Calculated properties

According to LDA (VWN), the (100) surface of Pt7Ga2Sn in I4/mmm (8.1 Å film) has a D(E) averaged from about 0.2 eV below to about 0.2 eV above E_F of 0.540 states/eV per atom.

At the r2SCAN meta-GGA level, a Ga-for-Si substitution in SrAg2SiTe4 in I222 (sublattice concentration 1/4) shows a substitutional energy of -0.77 eV.

According to DFT (PBEsol), Sc2Ti2CBi2 in I4/mmm has a mean atomic volume of 19.0 Å^3/atom.

At the HSE06 hybrid DFT level, a neutral Se vacancy in Sn3As2Se6 in P-3 (33-atom cell, from the pure elements) (remark: doubtful: it includes the strain energy of another functional's geometry) shows a defect formation enthalpy ΔH_f of 0.79 eV.

According to MACE-MPA-0 (machine-learned potential), B substituting for P in CuPN2 in I-42d (1 in 8) has a substitutional energy of -0.65 eV.

According to r2SCAN+rVV10, neutral interstitial Zn in Hg5ZnSeTe5 in P1 (36-atom supercell, elemental reference states) (remark: doubtful) has a defect formation enthalpy ΔH_f of 1.32 eV.

At the PET-OMat-S (machine-learned potential) level, Pt2PdNi6 in P42/mnm shows a ΔH_f of -0.05 eV/atom.

At the r2SCAN meta-GGA level, the (100) surface of Ru4NiSi5 in C2/m (film thickness 11.7 Å) shows a mean nearest-neighbour distance of 2.363 Å, a slab thickness between the outermost nuclei of 10.39 Å and a minimum interatomic distance of 2.294 Å.